Calculations on a neutral Zr antisite on the Sn site (ZrSn) (site 1 of 4) in ZrMn<sub>6</sub>AlSn<sub>5</sub> in P-6m2, No. 187 (39-atom supercell, referenced to the pure elements) with PET-OMat-S (machine-learned potential) yield a formation energy of -0.41 eV. Calculations on the (101) surface plane of Cs<sub>2</sub>SnBr<sub>4</sub>I<sub>2</sub> in I4/mmm, No. 139 (12.8 Å thick film) with DFT-PBEsol yield an ionization energy of 5.89 eV. Calculations on a neutral vacancy on the Ru sublattice (VRu) (site 4 of 4) in ordered Ta<sub>0.5</sub>Nb<sub>0.5</sub>Ru<sub>2</sub>Rh in Pmm2, No. 25 (32-atom supercell, referenced to the pure elements) with DFT (LDA) (remark: doubtful: it includes the strain energy of another functional's geometry) yield a formation energy of 2.67 eV. Calculations on Cl replacing S (ClS) (site 1 of 2) in ordered ZnS<sub>0.5</sub>Se<sub>0.25</sub>Te<sub>0.25</sub> in Pm, No. 6 (1-in-8 substitution, -2.4% biaxial epitaxial strain on (001), i.e. {10-10} referred to the hexagonal parent cell) with DFT-HSE06 (remark: doubtful: it includes the strain energy of another functional's geometry) yield a substitution energy of 1.67 eV.